Computed values

| Compound | Case | Theory | Remark | Result |
|---|---|---|---|---|
| interstitial H in non-crystalline In-Hf oxide of metal ratio In:Hf = 5:1 | independent structural model 6 with 155 atoms | HSE06 (relaxed in HSE06) + transition-state theory with r2SCAN prefactors | a learned potential made the glass; the activation energy is too high, to judge by measurements on In-Ga-Zn oxides | common logarithm of the defect's diffusion coefficient in cm² s⁻¹, charge state +1, 100 °C -21.9; common logarithm of the defect's diffusion coefficient in cm² s⁻¹, charge state +1, 200 °C -17.3; common logarithm of the defect's diffusion coefficient in cm² s⁻¹, charge state +1, 300 °C -14.2; common logarithm of the defect's diffusion coefficient in cm² s⁻¹, charge state +1, 400 °C -12.1 |
| interstitial H in non-crystalline In-Zn oxide of metal ratio In:Zn = 2:1 | independent structural model 1 with 168 atoms | HSE06 + transition-state theory with r2SCAN prefactors | a learned potential made the glass; the activation energy is too high, to judge by measurements | common logarithm of the defect's diffusion coefficient in cm² s⁻¹, charge state +1, 100 °C -17.5 |
| interstitial H in amorphous In-Sn oxide (In:Sn = 5:1) | 155-atom sample no. 6 | HSE06 + transition-state theory with r2SCAN prefactors | a learned potential made the glass; the activation energy is too high, to judge by measurements on In-Ga-Zn oxides | common logarithm of the defect's diffusion coefficient in cm² s⁻¹, charge state +1, 100 °C -17.1; common logarithm of the defect's diffusion coefficient in cm² s⁻¹, charge state +1, 200 °C -13.7; common logarithm of the defect's diffusion coefficient in cm² s⁻¹, charge state +1, 300 °C -11.5; common logarithm of the defect's diffusion coefficient in cm² s⁻¹, charge state +1, 400 °C -10.0 |
| interstitial H in amorphous In-Mg oxide (In:Mg = 5:1) | 145-atom sample no. 2 | DD-PBE0 + transition-state theory with r2SCAN prefactors | a learned potential made the glass; the activation energy is too high, to judge by measurements on In-Ga-Zn oxides | common logarithm of the defect's diffusion coefficient in cm² s⁻¹, charge state +1, 100 °C -20.9; common logarithm of the defect's diffusion coefficient in cm² s⁻¹, charge state +1, 200 °C -16.6; common logarithm of the defect's diffusion coefficient in cm² s⁻¹, charge state +1, 300 °C -13.9; common logarithm of the defect's diffusion coefficient in cm² s⁻¹, charge state +1, 400 °C -12.0 |
| V_O defect in amorphous Ga-Zn oxide, Ga/Zn = 5/1 | mean value over samples | HSE06 (relaxed in HSE06) + transition-state theory with r2SCAN prefactors | a learned potential made the glass; not checked against measurements | common logarithm of the defect's diffusion coefficient in cm² s⁻¹, charge state +2, 100 °C -23.7 |
| H interstitial in 4:1:1 (In:Sn:Zn) amorphous In-Sn-Zn oxide | independent structural model 3 with 150 atoms | r2SCAN + transition-state theory | a learned potential made the glass; the activation energy is too high, to judge by measurements on In-Ga-Zn oxides | common logarithm of the defect's diffusion coefficient in cm² s⁻¹, charge state +1, 100 °C -15.9; common logarithm of the defect's diffusion coefficient in cm² s⁻¹, charge state +1, 200 °C -12.8; common logarithm of the defect's diffusion coefficient in cm² s⁻¹, charge state +1, 300 °C -10.8; common logarithm of the defect's diffusion coefficient in cm² s⁻¹, charge state +1, 400 °C -9.4 |
| an O vacancy in amorphous In-Zn oxide (In:Zn = 1:2) | mean over samples | HSE06 (relaxed in HSE06) + transition-state theory with r2SCAN prefactors | a learned potential made the glass; not checked against measurements | log10 of the defect diffusion coefficient in cm²/s at 100 °C, with the Fermi level at the CBM and trapping at charge 0 -17.9 |
| H interstitial in 3:1:2 (In:W:Zn) amorphous In-W-Zn oxide | independent structural model 5 with 155 atoms | HISS + transition-state theory with r2SCAN prefactors | a learned potential made the glass; the activation energy is too high, to judge by measurements on In-Ga-Zn oxides | log10 of the defect diffusion coefficient in cm²/s at 100 °C, with the Fermi level at the CBM and trapping at charge -1 -41.6; log10 of the defect diffusion coefficient in cm²/s at 200 °C, with the Fermi level at the CBM and trapping at charge -1 -33.0; log10 of the defect diffusion coefficient in cm²/s at 300 °C, with the Fermi level at the CBM and trapping at charge -1 -27.4; log10 of the defect diffusion coefficient in cm²/s at 400 °C, with the Fermi level at the CBM and trapping at charge -1 -23.4 |
| H interstitial in 1:1:1 (In:Ga:Mg) amorphous In-Ga-Mg oxide | independent structural model 5 with 154 atoms | HISS + transition-state theory with r2SCAN prefactors | a learned potential made the glass; the activation energy is too high, to judge by measurements on In-Ga-Zn oxides | log10 of the defect diffusion coefficient in cm²/s at 100 °C, with the Fermi level at the CBM and trapping at charge -1 -27.6; log10 of the defect diffusion coefficient in cm²/s at 200 °C, with the Fermi level at the CBM and trapping at charge -1 -21.7; log10 of the defect diffusion coefficient in cm²/s at 300 °C, with the Fermi level at the CBM and trapping at charge -1 -17.9; log10 of the defect diffusion coefficient in cm²/s at 400 °C, with the Fermi level at the CBM and trapping at charge -1 -15.2 |
| interstitial H in non-crystalline In-W oxide of metal ratio In:W = 5:1 | mean value over samples | HISS + transition-state theory with r2SCAN prefactors | a learned potential made the glass; the activation energy is too high, to judge by measurements on In-Ga-Zn oxides | log10 of the defect diffusion coefficient in cm²/s at 100 °C, with the Fermi level at the CBM and trapping at charge -1 -21.4; log10 of the defect diffusion coefficient in cm²/s at 200 °C, with the Fermi level at the CBM and trapping at charge -1 -17.1; log10 of the defect diffusion coefficient in cm²/s at 300 °C, with the Fermi level at the CBM and trapping at charge -1 -14.2; log10 of the defect diffusion coefficient in cm²/s at 400 °C, with the Fermi level at the CBM and trapping at charge -1 -12.3 |
| H interstitial in 1:2:1 (In:Ga:Zn) amorphous In-Ga-Zn oxide | independent structural model 2 with 171 atoms | HSE06 + transition-state theory with r2SCAN prefactors | a learned potential made the glass; the activation energy is too high, to judge by measurements | common logarithm of the defect's diffusion coefficient in cm² s⁻¹, charge state +1, 100 °C -19.0; common logarithm of the defect's diffusion coefficient in cm² s⁻¹, charge state +1, 200 °C -15.4; common logarithm of the defect's diffusion coefficient in cm² s⁻¹, charge state +1, 300 °C -13.1; common logarithm of the defect's diffusion coefficient in cm² s⁻¹, charge state +1, 400 °C -11.5 |